[r2SCAN] C_O in the Mo(110)/a-Al2O3/Mo(110) stack, at interface 1, in the electrode monolayer next to the oxide, with 1 Al–defect and 3 Mo–defect bonds, 8.9×10¹³ cm⁻² (remark: one site in one model; the defect moves or rebonds away from this site; another form of the defect shifts it differently; only its sign was checked against measurements): electron Schottky barrier shift (positive if the effective work function rises) = 0.04 eV
[r²SCAN+rVV10] free-standing ZrO2 slab (parent phase: polar orthorhombic Pca21, orientation: (101), cation layers: 8), polar c axis, 1 O replaced by 2 F apiece on each surface per 37 Å² cell, faces labeled by the as-cut polarization (remark: not checked against measurements; the film left that phase as it relaxed, and what it became depends on the search; the k-mesh can miss a band edge): ionisation potential at the positive polar surface = 8.10 eV, ionization energy of the negative polar surface = 8.09 eV, EA (positive polar face) = 3.77 eV, electron affinity of the negative polar surface = 3.76 eV, calculated VBM–CBM gap (counting any surface states) = 4.33 eV
[r2SCAN] amorphous In-Ga-Zn oxide (In:Ga:Zn = 1:3:2), O atom (neighbours Ga at 1.82 Å (which has 4 O), Zn at 1.89 Å (4 O), In at 2.10 Å (5 O); 2.66 Å from the defect) at interstitial H (charge -1; as H on metal; nearest metals Zn at 1.8 Å, In at 1.9 Å, Ga at 2.7 Å, In at 3.2 Å and Ga at 3.2 Å) (remark: not checked against measurements; a learned potential made the glass; usually not the lowest form at this charge; without the cell's charged background, about 0.2 eV higher per unit of positive charge; with the core hole its sign may differ): initial-state O 1s core-level binding energy shift relative to the O average in the defect-free film = -0.73 eV, initial-state chemical shift of the O 1s XPS binding energy from the same atom's defect-free value = -0.54 eV
[BEEF-vdW on rescaled rev-vdW-DF2 geometries] substitutional Mg at the Ni site 0.7 Å below the Si-terminated NiSi2(111) surface, Mg does not stay on-site when relaxed (remark: the same calculation in rev-vdW-DF2 missed its lab check on pure metals; reference state: metastable, as a structure with a displaced host atom lies lower): E_seg (vs. equivalent site 3.8 Å deep, negative when this site is preferred) = -1.97 eV
[r²SCAN with a full core hole] InGaZnO4 (amorphous, quench rate = 3 K/ps), O atom (neighbours Ga at 1.88 Å (which has 4 O), Zn at 2.00 Å (3 O), Zn at 2.10 Å (4 O), In at 2.18 Å (5 O); 2.97 Å from the defect) at an O vacancy (charge +2; the missing O was bonded to 1 In, 1 Ga and 2 Zn; nearest metals Zn at 2.2 Å, In at 2.5 Å, Ga at 2.7 Å, Zn at 3.0 Å and In at 3.5 Å), broadening width 1 eV, energies corrected to reproduce the experimental peak in ZnO (remark: such values missed their lab check; a learned potential made the glass; includes a lasting rearrangement of the glass): O K-edge XANES peak energy (peak 5 of 5) = 545.5 eV
[r²SCAN on r²SCAN+rVV10 geometries] pristine NiAl(110), surface Al atom (bonded to 6 Ni and 4 Al, and to N of the adsorbate; 0.1 Å above the adsorbate-free surface's top heavy atom) beside intact adsorbed NH2, surface concentration Γ = 1.08 nm⁻²: net Bader charge of the aluminum atom in the ground state = 1.83 e, q_Bader(Al) with the core hole (hole charge included) = 0.54 e
[PBEsol] BaSb3 in C2/m, monoclinic, r2SCAN-relaxed structure, c < b < a (remark: without dispersion, so weakly bound layers or chains may lie too far apart): Fermi velocity averaged over the Fermi surface = 5.53 ×10⁵ m/s
[ωB97M-V//ωB97X-D3(BJ)] gaseous TiFCl, name: chlorofluorotitanium (remark: a ground state's spin is unsure): Ti 4s weight in the excess-electron MO of the relaxed anion = 61 %, Ti 3d weight in the excess-electron MO of the relaxed anion = 36 %, rms radius of the anion orbital holding the extra electron after geometry relaxation = 2.1 Å